compound & case & theory & calculated largest eigenvalue gap in the neighborhood of the Fermi level [eV] & calculated highest occupied to lowest unoccupied eigenvalue gap [eV] \\
\hline
celestine (strontium sulfate) & S-site Se, 12.5% Se-doped & r2SCAN0 & 8.594 & 8.594 \\